| Formula | Space group | Functional | Result |
|---|---|---|---|
| monoclinic Ba3Sr4Ca2 | C2/m | DFT-r2SCAN | Ba 5p PDOS per atom integrated over occupied states 6.0; barium 5p band centre (filled states only, Fermi level at zero) -14.60 eV |
| C6H5FN2O | P21/c | r2SCAN+rVV10 | N 2p PDOS per atom integrated over occupied states 3.4; mean energy of the filled nitrogen 2p states measured from the valence band edge -4.10 eV; F 2p PDOS per atom integrated over occupied states 5.3; mean energy of the filled fluorine 2p states measured from the valence band edge -6.19 eV |
| monoclinic CsK2Na3Cl6 | C2/m | r2SCAN+rVV10 | Cs 5p PDOS per atom integrated over occupied states 6.0; mean energy of the filled cesium 5p states measured from the valence band edge -5.97 eV; K 3p PDOS per atom integrated over occupied states 6.0; mean energy of the filled potassium 3p states measured from the valence band edge -11.25 eV; Cl 3p PDOS per atom integrated over occupied states 5.8; mean energy of the filled chlorine 3p states measured from the valence band edge -0.70 eV |
| cubic NaAg2 | Fd-3m | DFT-r2SCAN | Ag 4d PDOS per atom integrated over occupied states 9.9; silver 4d band centre (filled states only, Fermi level at zero) -4.80 eV |
| tetragonal Sr2Au4Zn3Bi | P-4m2 | DFT-r2SCAN | Au 5d PDOS per atom integrated over occupied states 9.8; gold 5d band centre (filled states only, Fermi level at zero) -4.77 eV; Zn 3d PDOS per atom integrated over occupied states 10; zinc 3d band centre (filled states only, Fermi level at zero) -7.51 eV; Bi 6s PDOS per atom integrated over occupied states 1.9; bismuth 6s band centre (filled states only, Fermi level at zero) -11.24 eV |
| orthorhombic Ti5Nb | Cmmm | DFT-r2SCAN | Ti 3d PDOS per atom integrated over occupied states 2.9; titanium 3d band centre (filled states only, Fermi level at zero) -1.09 eV; Nb 4d PDOS per atom integrated over occupied states 4.6; niobium 4d band centre (filled states only, Fermi level at zero) -1.52 eV |
| orthorhombic Ni3ZnB | Pmma | DFT-r2SCAN | Ni 3d PDOS per atom integrated over occupied states 8.9; nickel 3d band centre (filled states only, Fermi level at zero) -2.11 eV; Zn 3d PDOS per atom integrated over occupied states 10; zinc 3d band centre (filled states only, Fermi level at zero) -7.47 eV; B 2p PDOS per atom integrated over occupied states 2.8; boron 2p band centre (filled states only, Fermi level at zero) -4.81 eV |
| monoclinic Ac2C2I | C2/c | r2SCAN+rVV10 | Ac 6d PDOS per atom integrated over occupied states 2.0; Ac 5f PDOS per atom integrated over occupied states 0.3; actinium 5f band centre (filled states only, Fermi level at zero) -3.49 eV; C 2p PDOS per atom integrated over occupied states 3.0; I 5p PDOS per atom integrated over occupied states 5.1; iodine 5p band centre (filled states only, Fermi level at zero) -5.22 eV |
| orthorhombic Cs2RbAgCl4 | Cmcm | r2SCAN+rVV10 | Cl 3p PDOS per atom integrated over occupied states 5.8; mean energy of the filled chlorine 3p states measured from the valence band edge -1.32 eV |
| monoclinic Ag3Sc2SnSe6 | C2/m | DFT-r2SCAN | Se 4p PDOS per atom integrated over occupied states 4.8; selenium 4p band centre (filled states only, Fermi level at zero) -3.14 eV |
| orthorhombic TaMnSi | Pnma | DFT-r2SCAN | Ta 5d PDOS per atom integrated over occupied states 4.2; tantalum 5d band centre (filled states only, Fermi level at zero) -2.86 eV; Mn 3d PDOS per atom integrated over occupied states 5.9; manganese 3d band centre (filled states only, Fermi level at zero) -2.30 eV; Si 3p PDOS per atom integrated over occupied states 3.1; silicon 3p band centre (filled states only, Fermi level at zero) -4.11 eV |
| Sc2AuSi2 | C2/m | DFT-r2SCAN | Sc 3d PDOS per atom integrated over occupied states 1.9; scandium 3d band centre (filled states only, Fermi level at zero) -1.96 eV; Au 5d PDOS per atom integrated over occupied states 9.5; gold 5d band centre (filled states only, Fermi level at zero) -6.04 eV; Si 3p PDOS per atom integrated over occupied states 3.2; silicon 3p band centre (filled states only, Fermi level at zero) -3.54 eV |
| tetragonal LaY2Cu3 | P4/mmm | DFT-r2SCAN | La 5d PDOS per atom integrated over occupied states 2.5; lanthanum 5d band centre (filled states only, Fermi level at zero) -1.83 eV; La 4f PDOS per atom integrated over occupied states 0.2; lanthanum 4f band centre (filled states only, Fermi level at zero) -1.40 eV; Y 4d PDOS per atom integrated over occupied states 2.2; yttrium 4d band centre (filled states only, Fermi level at zero) -1.99 eV |
| FeV(P2O7)2 | P1 | r2SCAN+U | Fe 3d PDOS per atom integrated over occupied states 5.6; mean energy of the filled iron 3d states measured from the valence band edge -5.58 eV; V 3d PDOS per atom integrated over occupied states 2.8; mean energy of the filled vanadium 3d states measured from the valence band edge -4.55 eV; P 3p PDOS per atom integrated over occupied states 1.1; mean energy of the filled phosphorus 3p states measured from the valence band edge -5.48 eV |
| trigonal MgPd2CuGa2 | P-3m1 | DFT-r2SCAN | Pd 4d PDOS per atom integrated over occupied states 9.4; palladium 4d band centre (filled states only, Fermi level at zero) -3.71 eV; Cu 3d PDOS per atom integrated over occupied states 9.8; copper 3d band centre (filled states only, Fermi level at zero) -3.33 eV; Ga 4s PDOS per atom integrated over occupied states 1.2; gallium 4s band centre (filled states only, Fermi level at zero) -7.24 eV |
| monoclinic Hf2NiPd | C2/m | DFT-r2SCAN | Hf 5d PDOS per atom integrated over occupied states 3.0; hafnium 5d band centre (filled states only, Fermi level at zero) -2.55 eV; Ni 3d PDOS per atom integrated over occupied states 8.7; nickel 3d band centre (filled states only, Fermi level at zero) -2.65 eV; Pd 4d PDOS per atom integrated over occupied states 9.2; palladium 4d band centre (filled states only, Fermi level at zero) -4.12 eV |
| Rb3TaTeSe3 | R3m | r2SCAN+rVV10 | Rb 4p PDOS per atom integrated over occupied states 6.0; mean energy of the filled rubidium 4p states measured from the valence band edge -10.44 eV; Ta 5d PDOS per atom integrated over occupied states 3.7; Te 5s PDOS per atom integrated over occupied states 1.8; mean energy of the filled tellurium 5s states measured from the valence band edge -9.48 eV; Te 5p PDOS per atom integrated over occupied states 4.9 |
| orthorhombic TlAgCd2F8 | Pmmm | DFT-r2SCAN | Tl 6s PDOS per atom integrated over occupied states 0.7; thallium 6s band centre (filled states only, Fermi level at zero) -7.77 eV; Tl 6p PDOS per atom integrated over occupied states 0.5; thallium 6p band centre (filled states only, Fermi level at zero) -5.55 eV; Ag 4d PDOS per atom integrated over occupied states 9.9; silver 4d band centre (filled states only, Fermi level at zero) -0.87 eV |
| Sr2Pd12Sb7 | P-3 | DFT-r2SCAN | Pd 4d PDOS per atom integrated over occupied states 9.4; palladium 4d band centre (filled states only, Fermi level at zero) -3.18 eV; Sb 5s PDOS per atom integrated over occupied states 1.6; antimony 5s band centre (filled states only, Fermi level at zero) -10.05 eV; Sb 5p PDOS per atom integrated over occupied states 3.5; antimony 5p band centre (filled states only, Fermi level at zero) -3.77 eV |
| monoclinic MgRhF6 | C2/m | r2SCAN+rVV10 | Rh 4d PDOS per atom integrated over occupied states 6.6; mean energy of the filled rhodium 4d states measured from the valence band edge -3.26 eV; F 2p PDOS per atom integrated over occupied states 5.6; mean energy of the filled fluorine 2p states measured from the valence band edge -3.74 eV |
| tetragonal EuSnP | P4/nmm | r2SCAN+rVV10 | Eu 5d PDOS per atom integrated over occupied states 1.6; Eu 4f PDOS per atom integrated over occupied states 6.8; europium 4f band centre (filled states only, Fermi level at zero) -0.37 eV; Sn 5s PDOS per atom integrated over occupied states 1.4; tin 5s band centre (filled states only, Fermi level at zero) -7.48 eV; Sn 5p PDOS per atom integrated over occupied states 2.4 |
| tetragonal CaSc2Ga3 | P4/mmm | DFT-r2SCAN | Sc 3d PDOS per atom integrated over occupied states 1.9; scandium 3d band centre (filled states only, Fermi level at zero) -2.04 eV; Ga 4s PDOS per atom integrated over occupied states 1.3; gallium 4s band centre (filled states only, Fermi level at zero) -6.46 eV; Ga 4p PDOS per atom integrated over occupied states 2.5; gallium 4p band centre (filled states only, Fermi level at zero) -2.36 eV |
| monoclinic BaV2TeO8 | P2_1/c | DFT-r2SCAN | Ba 5p PDOS per atom integrated over occupied states 5.9; mean energy of the filled barium 5p states measured from the valence band edge -10.80 eV; V 3d PDOS per atom integrated over occupied states 2.9; mean energy of the filled vanadium 3d states measured from the valence band edge -3.45 eV; Te 5s PDOS per atom integrated over occupied states 1.4; mean energy of the filled tellurium 5s states measured from the valence band edge -8.04 eV |
| orthorhombic Sc2Ni3In5 | Cmc2_1 | DFT-r2SCAN | In 5p PDOS per atom integrated over occupied states 2.3; indium 5p band centre (filled states only, Fermi level at zero) -3.17 eV |
| C22H30N12O8Zn | P-1 | r2SCAN+rVV10 | N 2p PDOS per atom integrated over occupied states 3.4; mean energy of the filled nitrogen 2p states measured from the valence band edge -4.47 eV; H 1s PDOS per atom integrated over occupied states 0.6; mean energy of the filled hydrogen 1s states measured from the valence band edge -5.72 eV |
| tetragonal YIrBN | P4/nmm | DFT-r2SCAN | Y 4d PDOS per atom integrated over occupied states 1.6; yttrium 4d band centre (filled states only, Fermi level at zero) -3.91 eV; Ir 5d PDOS per atom integrated over occupied states 7.9; iridium 5d band centre (filled states only, Fermi level at zero) -3.64 eV; B 2p PDOS per atom integrated over occupied states 2.2; boron 2p band centre (filled states only, Fermi level at zero) -5.26 eV |
| monoclinic Na4MnN3 | C2/c | DFT-r2SCAN | Mn 3d PDOS per atom integrated over occupied states 5.2; mean energy of the filled manganese 3d states measured from the valence band edge -2.87 eV; N 2p PDOS per atom integrated over occupied states 4.3; mean energy of the filled nitrogen 2p states measured from the valence band edge -2.27 eV |
| orthorhombic Am3Si4 | Immm | DFT-r2SCAN | Am 6d PDOS per atom integrated over occupied states 2.1; americium 6d band centre (filled states only, Fermi level at zero) -2.87 eV; Am 5f PDOS per atom integrated over occupied states 6.6; americium 5f band centre (filled states only, Fermi level at zero) -0.71 eV; Si 3p PDOS per atom integrated over occupied states 2.7; silicon 3p band centre (filled states only, Fermi level at zero) -3.41 eV |
| tetragonal LuB2C2 | P4/mbm | DFT-r2SCAN | Lu 5d PDOS per atom integrated over occupied states 1.9; Lu 4f PDOS per atom integrated over occupied states 14; lutetium 4f band centre (filled states only, Fermi level at zero) -5.62 eV; B 2p PDOS per atom integrated over occupied states 2.3; C 2p PDOS per atom integrated over occupied states 3.4; carbon 2p band centre (filled states only, Fermi level at zero) -5.88 eV |
| cubic La4PdIn | F-43m | DFT-r2SCAN | In 5s PDOS per atom integrated over occupied states 1.1; indium 5s band centre (filled states only, Fermi level at zero) -5.39 eV; In 5p PDOS per atom integrated over occupied states 2.1; indium 5p band centre (filled states only, Fermi level at zero) -1.75 eV |
| trigonal HfNb3Al2C2 | P3m1 | DFT-r2SCAN | C 2p PDOS per atom integrated over occupied states 3.2; carbon 2p band centre (filled states only, Fermi level at zero) -4.41 eV |
| tetragonal LaAg4Ga8 | I4/mmm | DFT-r2SCAN | Ga 4s PDOS per atom integrated over occupied states 1.2; gallium 4s band centre (filled states only, Fermi level at zero) -6.17 eV; Ga 4p PDOS per atom integrated over occupied states 2.1; gallium 4p band centre (filled states only, Fermi level at zero) -3.82 eV |